Simulation summary

bcc Mo(110) / 7.5 F atoms per nm² / CsCl-type NiAl(110) junction, listed from the bottom up, matched at 9:6 surface cells, strained by up to 2.5%, each crystal's close-packed rows turned from the last one's by 16° by LAK + Landauer transport (remark: the same calculation in r2SCAN missed its lab check on sharp joins of pure metals; an idealized interface; a lower structure may exist) → areal resistance 2.56 fΩ m², 1 − T̄ for electrons incident from the lower Mo (T̄ = mean transmission probability) 73.5 %, average reflection probability of electrons arriving from the overlying NiAl 72.8 %, area-normalised Landauer conductance, G/A 0.2860 ×10¹⁵ S/m²
Σ29 (730)[001] symmetric tilt grain boundary in fcc Ir by PBEsol + Landauer transport (remark: the same calculation in r2SCAN missed its lab check) → areal resistance 0.672 fΩ m², mean probability of electron backscattering at the interface 58.1 %, area-normalised Landauer conductance, G/A 0.8654 ×10¹⁵ S/m²
the fcc Cu(001) / fcc Ir(001) junction, listed from the bottom up, matched at 10:9 surface cells, strained by up to 1%, each crystal's close-packed rows turned from the last one's by 18° by r²SCAN + Landauer transport (remark: this method missed its lab check; an idealized interface) → areal resistance 0.837 fΩ m², 1 − T̄ for electrons incident from the lower Cu (T̄ = mean transmission probability) 40.6 %, electron reflection coefficient R (mean), top Ir side incidence 68.6 %, area-normalised Landauer conductance, G/A 0.6522 ×10¹⁵ S/m²
CsCl-structure IrAl(110) / 7-plane N-terminated rock-salt TaN(111) / CsCl-structure IrAl(110), listed from the bottom up, matched at 8:12:8 surface cells, strained by up to 3.2%, each crystal's close-packed rows turned from the last one's by 7° then 7° by r²SCAN + Landauer transport (remark: this method missed its lab check on sharp joins of pure metals; an idealized interface; a layer is distorted or partly rebuilt; a lower structure may exist) → areal resistance 17.7 fΩ m², mean probability of electron backscattering at the interface 83.9 %, area-normalised Landauer conductance, G/A 0.04731 ×10¹⁵ S/m²
(102)[010] symmetric tilt grain boundary in θ-CuAl2 by r²SCAN + Landauer transport (remark: this method missed its lab check on pure metals' clean boundaries; may include another fault beside the boundary) → areal resistance 0.815 fΩ m², mean probability of electron backscattering at the interface 45.8 %, area-normalised Landauer conductance, G/A 0.5623 ×10¹⁵ S/m²
fcc Cu(111) / Pnma Ru2Si(010) junction, listed from the bottom up, matched at 20:3 surface cells, strained by up to 1.8%, each crystal's close-packed rows turned from the last one's by 2° by r²SCAN + Landauer transport (remark: this method missed its lab check on sharp joins of pure metals; an idealized interface) → areal resistance 1.19 fΩ m², 1 − T̄ for electrons incident from the lower Cu (T̄ = mean transmission probability) 60.7 %, average reflection probability of electrons arriving from the overlying Ru₂Si 43.4 %, area-normalised Landauer conductance, G/A 0.4382 ×10¹⁵ S/m²
Σ83 (735)[11-2] symmetric tilt grain boundary in rock-salt HfN by LAK + Landauer transport (remark: the same calculation in r2SCAN missed its lab check on pure metals' clean boundaries) → areal resistance 2.34 fΩ m², mean probability of electron backscattering at the interface 73.0 %, area-normalised Landauer conductance, G/A 0.3124 ×10¹⁵ S/m²
fcc Ir(111) / 1 atomic plane of rock-salt TiN(001) / fcc Ir(111) junction, listed from the bottom up, matched at 16:11:16 surface cells, strained by up to 2.4%, each crystal's close-packed rows turned from the last one's by 4° then 4°, the two leads aligned by LAK + Landauer transport (remark: the same calculation in r2SCAN missed its lab check on sharp joins of pure metals; an idealized interface) → areal resistance 1.45 fΩ m², mean probability of electron backscattering at the interface 73.1 %, area-normalised Landauer conductance, G/A 0.5043 ×10¹⁵ S/m²
Σ73 (830)[001] symmetric tilt grain boundary in fcc Al by r²SCAN + Landauer transport (remark: this method missed its lab check) → areal resistance 0.350 fΩ m², mean probability of electron backscattering at the interface 33.3 %, area-normalised Landauer conductance, G/A 0.9525 ×10¹⁵ S/m²
Σ9 (552)/(-1-12)[1-10] asymmetric tilt grain boundary in bcc W by PBEsol + Landauer transport (remark: the same calculation in r2SCAN missed its lab check) → areal resistance 1.51 fΩ m², mean electron reflectivity seen from the (552) grain 57.8 %, mean electron reflectivity seen from the (-1-12) grain 58.2 %, area-normalised Landauer conductance, G/A 0.3844 ×10¹⁵ S/m²
(43-73) twinning boundary in the WC-type phase of TaN by r²SCAN + Landauer transport (remark: this method missed its lab check on pure metals' clean boundaries; sensitive to the cell, as the crystal has few channels) → areal resistance 59.7 fΩ m², mean probability of electron backscattering at the interface 66.6 %, area-normalised Landauer conductance, G/A 0.01115 ×10¹⁵ S/m²
the Σ3 (55-1)/(117)[1-10] asymmetric tilt grain boundary in CsCl-type RuAl by LAK + Landauer transport (remark: the same calculation in r2SCAN missed its lab check on pure metals' clean boundaries) → areal resistance 1.61 fΩ m², mean electron reflectivity seen from the (55-1) grain 69.2 %, mean electron reflectivity seen from the (117) grain 66.9 %, area-normalised Landauer conductance, G/A 0.4221 ×10¹⁵ S/m²
91-degree asymmetric boundary where the (9 -1 2) face of one C11b WSi₂ grain meets the (0 1 -5) face of another by PBEsol + Landauer transport (remark: the same calculation in r2SCAN missed its lab check on pure metals' clean boundaries; a lower structure may exist; sensitive to the cell, as the crystal has few channels) → areal resistance 12.1 fΩ m², mean electron reflectivity seen from the (9 -1 2) grain 61.4 %, mean electron reflectivity seen from the (0 1 -5) grain 68.2 %, area-normalised Landauer conductance, G/A 0.05360 ×10¹⁵ S/m²
[1-210]-tilt symmetric grain boundary on (10-14) in hcp-Ru by LAK + Landauer transport (remark: the same calculation in r2SCAN missed its lab check) → areal resistance 0.509 fΩ m², mean probability of electron backscattering at the interface 47.3 %, area-normalised Landauer conductance, G/A 0.9276 ×10¹⁵ S/m²
Σ17 (223)[1-10] symmetric tilt grain boundary in rock-salt TiN by LAK + Landauer transport (remark: the same calculation in r2SCAN missed its lab check on pure metals' clean boundaries) → areal resistance 1.16 fΩ m², mean probability of electron backscattering at the interface 60.3 %, area-normalised Landauer conductance, G/A 0.5202 ×10¹⁵ S/m²
bcc Mo(110)/C (12.5 atoms/nm²)/bcc Mo(110) interface, listed from the bottom up, close-packed rows parallel by r²SCAN + Landauer transport (remark: this method missed its lab check on sharp joins of pure metals; an idealized interface; a lower structure may exist) → areal resistance 1.38 fΩ m², mean probability of electron backscattering at the interface 61.5 %, area-normalised Landauer conductance, G/A 0.4453 ×10¹⁵ S/m²
Mo(110)/TiN(001)/Mo(110) stack (bcc Mo, 2 atomic planes of rocksalt TiN), listed from the bottom up, matched at 7:5:7 surface cells, strained by up to 2.6%, each crystal's close-packed rows turned from the last one's by 9° then 9° by r²SCAN + Landauer transport (remark: this method missed its lab check on sharp joins of pure metals; an idealized interface) → areal resistance 1.50 fΩ m², mean probability of electron backscattering at the interface 64.6 %, area-normalised Landauer conductance, G/A 0.4298 ×10¹⁵ S/m²
Cu-Cu contact between fcc (111) faces with interfacial Cl at 12 at/nm², listed from the bottom up, close-packed rows parallel, the two leads aligned by r²SCAN + Landauer transport (remark: this method missed its lab check on sharp joins of pure metals; an idealized interface; tunneling, so only an order of magnitude) → areal resistance 182 fΩ m², mean probability of electron backscattering at the interface 99.5 %, area-normalised Landauer conductance, G/A 0.005482 ×10¹⁵ S/m²
C54 TiSi2(001) / 15.4 O atoms per nm² / bcc Mo(110) junction, listed from the bottom up, matched at 4:11 surface cells, strained by up to 2%, each crystal's close-packed rows turned from the last one's by 13°, with a the shortest axis and c the longest by LAK + Landauer transport (remark: the same calculation in r2SCAN missed its lab check on sharp joins of pure metals; an idealized interface; a lower structure may exist) → areal resistance 8.70 fΩ m², ⟨R⟩ for electrons incident from the bottom TiSi₂ 81.5 %, electron reflection coefficient R (mean), top Mo side incidence 91.0 %, area-normalised Landauer conductance, G/A 0.09907 ×10¹⁵ S/m²
the L12 Al3Sc(111) / 11.5 C atoms per nm² / L12 Al3Sc(111) junction, listed from the bottom up, close-packed rows parallel, the two leads aligned by LAK + Landauer transport (remark: the same calculation in r2SCAN missed its lab check on sharp joins of pure metals; an idealized interface) → areal resistance 3.01 fΩ m², mean probability of electron backscattering at the interface 61.9 %, area-normalised Landauer conductance, G/A 0.2057 ×10¹⁵ S/m²
L12 Al3Sc(111) / 3 atomic planes of Ta-terminated rock-salt TaN(111) / L12 Al3Sc(111) junction, listed from the bottom up, matched at 4:13:4 surface cells, strained by up to 2.1%, each crystal's close-packed rows turned from the last one's by 14° then 14°, the two leads aligned by PBEsol + Landauer transport (remark: the same calculation in r2SCAN missed its lab check on sharp joins of pure metals; an idealized interface) → areal resistance 2.36 fΩ m², mean probability of electron backscattering at the interface 55.9 %, area-normalised Landauer conductance, G/A 0.2368 ×10¹⁵ S/m²
fcc Ir(111)/TaN(111)/fcc Ir(111) junction with 3 atomic layers of Ta-terminated rock-salt TaN, listed from the bottom up, matched at 4:3:4 surface cells, strained by up to 0.7%, each crystal's close-packed rows turned from the last one's by 30° then 30°, the two leads aligned by PBEsol + SOC + Landauer transport (remark: the same calculation in r2SCAN missed its lab check on sharp joins of pure metals; an idealized interface) → areal resistance 0.949 fΩ m², mean probability of electron backscattering at the interface 63.4 %, area-normalised Landauer conductance, G/A 0.6687 ×10¹⁵ S/m²
asymmetric 33.6° grain boundary (-2 -13 5)/(-3 -3 2) (Σ33) in CsCl-type RhAl by r²SCAN + Landauer transport (remark: this method missed its lab check on pure metals' clean boundaries; a form of nearly equal energy has another resistance) → areal resistance 3.65 fΩ m², mean electron reflectivity seen from the (-2 -13 5) grain 62.0 %, mean electron reflectivity seen from the (-3 -3 2) grain 60.5 %, area-normalised Landauer conductance, G/A 0.1677 ×10¹⁵ S/m²
bcc Mo(110) / 1 atomic plane of hcp Ru(0001) / bcc Mo(110) junction, listed from the bottom up, matched at 14:15:14 surface cells, strained by up to 1.8%, each crystal's close-packed rows turned from the last one's by 11° then 11° by PBEsol + Landauer transport (remark: the same calculation in r2SCAN missed its lab check on sharp joins of pure metals; an idealized interface; a layer is distorted or partly rebuilt) → areal resistance 0.730 fΩ m², mean probability of electron backscattering at the interface 46.9 %, area-normalised Landauer conductance, G/A 0.6430 ×10¹⁵ S/m²
CsCl-type NiAl(110) / about 5 Å of melt-quenched TaN / CsCl-type NiAl(110) junction, the lowest in energy of 3 small samples, listed from the bottom up, close-packed rows parallel by PBEsol + Landauer transport (remark: the same calculation in r2SCAN missed its lab check on sharp joins of pure metals; a learned potential made the glass; the film has reacted with the leads) → areal resistance 2.54 fΩ m², mean probability of electron backscattering at the interface 72.7 %, area-normalised Landauer conductance, G/A 0.2860 ×10¹⁵ S/m²
C54 TiSi2(001) / about 10 Å of melt-quenched TiN / C54 TiSi2(001) junction, the lowest in energy of 3 small samples, listed from the bottom up, close-packed rows parallel, with a the shortest axis and c the longest by PBEsol + Landauer transport (remark: the same calculation in r2SCAN missed its lab check on sharp joins of pure metals; a learned potential made the glass) → areal resistance 5.73 fΩ m², mean probability of electron backscattering at the interface 75.5 %, area-normalised Landauer conductance, G/A 0.1318 ×10¹⁵ S/m²
[1-100]-tilt symmetric grain boundary on (11-26) in hcp-Os by r²SCAN + Landauer transport (remark: this method missed its lab check; may not be converged) → areal resistance 0.768 fΩ m², mean probability of electron backscattering at the interface 53.3 %, area-normalised Landauer conductance, G/A 0.6946 ×10¹⁵ S/m²
(21-34) twin boundary in WC-type WC by r²SCAN + Landauer transport (remark: this method missed its lab check on pure metals' clean boundaries) → areal resistance 9.33 fΩ m², mean probability of electron backscattering at the interface 71.1 %, area-normalised Landauer conductance, G/A 0.07623 ×10¹⁵ S/m²
asymmetric 61.9° grain boundary (1 -5 5)/(-7 -1 1) (Σ17) in fluorite CoSi2 by r²SCAN + Landauer transport (remark: this method missed its lab check on pure metals' clean boundaries; may depend on the cell's size; a form of nearly equal energy has another resistance; may not be converged) → areal resistance 2.97 fΩ m², mean electron reflectivity seen from the (1 -5 5) grain 70.4 %, mean electron reflectivity seen from the (-7 -1 1) grain 70.1 %, area-normalised Landauer conductance, G/A 0.2368 ×10¹⁵ S/m²
L12 Al3Sc(111) / C54 TiSi2(001) junction, listed from the bottom up, matched at 3:4 surface cells, strained by up to 2.7%, close-packed rows parallel, with a the shortest axis and c the longest by r²SCAN + Landauer transport (remark: this method missed its lab check on sharp joins of pure metals; an idealized interface) → areal resistance 1.96 fΩ m², ⟨R⟩ for electrons incident from the bottom Al₃Sc 52.8 %, average reflection probability of electrons arriving from the overlying TiSi₂ 49.0 %, area-normalised Landauer conductance, G/A 0.2594 ×10¹⁵ S/m²
the hcp Ru(0001) / 3.5 O atoms per nm² / fcc Rh(111) junction, listed from the bottom up, strained by up to 0.3%, close-packed rows parallel by PBEsol + Landauer transport (remark: the same calculation in r2SCAN missed its lab check on sharp joins of pure metals; an idealized interface; a lower structure may exist) → areal resistance 0.416 fΩ m², 1 − T̄ for electrons incident from the lower Ru (T̄ = mean transmission probability) 37.6 %, electron reflection coefficient R (mean), top Rh side incidence 51.0 %, area-normalised Landauer conductance, G/A 1.064 ×10¹⁵ S/m²
hcp Ru(0001) / Mo-terminated W5Si3-type Mo5Si3(110) junction, listed from the bottom up, matched at 16:3 surface cells, strained by up to 1.3%, each crystal's close-packed rows turned from the last one's by 9° by PBEsol + Landauer transport (remark: the same calculation in r2SCAN missed its lab check on sharp joins of pure metals; an idealized interface; may not be converged; a lower structure may exist) → areal resistance 2.08 fΩ m², 1 − T̄ for electrons incident from the lower Ru (T̄ = mean transmission probability) 82.8 %, average reflection probability of electrons arriving from the overlying Mo₅Si₃ 37.6 %, area-normalised Landauer conductance, G/A 0.2893 ×10¹⁵ S/m²